Calculations on the Al impurity occupying Si site 5 in the amorphous Ti₀.₅₀Si₀.₅₀ contact film on Si (sample 6, neighbouring atoms: 6 Ti and 2 Si) with HSE06 with spin–orbit coupling yield a ΔE_seg (bulk reference) of -0.62 eV and a change in electron Schottky barrier height of 0.041 eV.
Calculations on a (202̄3) grain boundary in ruthenium with sulfur occupying interstitial position 2 with r2SCAN meta-GGA yield an excess volume ΔV/A of 0.550 Å and a specific resistance of 0.81 fΩ m².
With r2SCAN meta-GGA, we obtain for a Σ13(320) grain boundary in W, second form a grain boundary energy per unit area of 2.806 J/m2 and an excess volume ΔV/A of 0.308 Å.
With ωB97M-V (Psi4), we obtain for H₃Si–SiH₃ bond insertion by CCl₂ a singlet–triplet splitting of the attacking species of 90.74 kJ mol⁻¹.
With a tunnelling model on HSE06 with spin–orbit coupling, we obtain for substitutional Ga on Si site 2 (2 Ge and 2 Si neighbors) in layer 2 of the a-Ni₀.₅₀(Si,Ge)0.50/Si₀.₅Ge₀.₅ interface (sample 1) a log10(ρc [Ω·cm²]) of -9.17.
With HSE06 with spin–orbit coupling, we obtain for Ga for Si in plane 3 (site 2, with 4 Si as neighbours) at a contact of amorphous Ti0.50Si0.50 on Si, sample 1 a ΔE_seg (bulk reference) of -0.74 eV and a change in electron Schottky barrier height of 0.380 eV.
With r2SCAN (VASP, relaxed), we obtain for substitutional P on Si site 3 (4 Ti and 2 Si neighbors) in layer 1 of the a-Ti₀.₅₀(Si,Ge)0.50/Si₀.₅Ge₀.₅ interface (sample 6) a ΔE_seg (bulk reference) of -1.54 eV, a change in electron Schottky barrier height of 0.001 eV and a volume expansion caused by the dopant of -2.64 Å3.
Calculations on a Σ11(113) grain boundary in Co with B in hole 1 with r2SCAN (our DFT code, cutoff ev: 600, lead ang: 28, mesh ang: 32, transmission mesh ang: 130) yield a specific resistance of 0.579 fΩ m².
Calculations on a Σ11(113) copper grain boundary with sulfur occupying interstice 1 and oxygen replacing the host atom at the tight site with r2SCAN meta-GGA yield a ΔE_seg per defect of -0.46 eV and an excess volume ΔV/A of 3.29 Å.
With the mean of r2SCAN and BEEF-vdW, we obtain for O* on Pt_ML/Au/Pt(111) an adsorption energy of oxygen at a coverage of 1/4 ML of -0.98 eV, a perpendicular O vibrational frequency at 1/4 ML of 464 1/cm and a ΔE_swap of the top two layers with O adsorbed of 0.39 eV per atom.
Calculations on the oxygen diffusion step around site 1 (Si–O–Si = 117° and 130°) of amorphous SiO₂ network model B at a strain of -2.1%, following NH–Ge–CH₂ with NH and CH₂ on O sites and Ge substituted for Si(IV) with r2SCAN (VASP, relaxed, arrangements: 3, test path: True) yield an E_m of 2.41 eV.
Calculations on a Σ11(113) grain boundary in Ir with N in hole 3 with LDA (VASP, on a learned potential's structure, mesh ang: 32) yield a ΔE_seg per defect of -1.32 eV.
Calculations on oxygen on a monolayer of Ir on Ru on Ir(111) at +1% strain with BEEF-vdW (Quantum ESPRESSO, free layers: 2, layers: 4) yield an adsorption energy of oxygen at a coverage of 1/4 ML of -1.39 eV and a work function change at 1/4 ML of 0.15 eV.
Calculations on B substituting for Si in plane 3 (site 1, 4 Si neighbors) at the a-Co₀.₅₀Si₀.₅₀/Si interface, sample 3 with r2SCAN meta-GGA yield a volume expansion caused by the dopant of -10.5 Å3, a residual energy following removal of the dopant impurity of -0.022 eV and an unrecovered volume change after removing the dopant (magnitude) of 0.38 Å3.
With kinetic Monte Carlo on BEEF-vdW (VASP), we obtain for oxygen on a monolayer of Pd on Pt(111), after 1 L of O2 at 700 K a surface coverage of O atoms of 0.00 ML.
With BEEF-vdW (VASP), we obtain for O₂ on 1 ML Rh/Pt(111) (clean surface) a dissociation barrier of O₂ of 0.00 eV, a dissociative ΔE_ads of O₂ of -4.34 eV and an electron work function prior to the arrival of O₂ of 5.36 eV.